{"formula": "WSi4As2P4", "sg": "P-6m2", "case": "temperature: 300", "xc": "Boltzmann equation in the hybrid HSE06+D3", "average κL at 300 K (HSE06, BTE) [W/m·K]": 71.95, "lowest directional lattice thermal conductivity at 300 K from the Boltzmann transport equation with HSE06 [W/m·K]": 2.22, "max/min LTC anisotropy at 300 K (DFT-HSE06 + BTE)": 48.08, "mode-averaged relative phonon linewidth ⟨Γ/ω⟩ (HSE06 + BTE, 300 K) [%]": 0.23, "κC/(κP + κC) at 300 K (phonon BTE, HSE06) [%]": 0.04}